Computed values

gaseous AsO2(OH)⁺ (doublet, cation of: hydroxodioxoarsenic) was studied in ωB97X-D3(BJ), where its highest Hirshfeld spin population on one terminal oxygen atom bound to the central arsenic equals 0.93 and its OH ligand Hirshfeld spin population equals 0.01.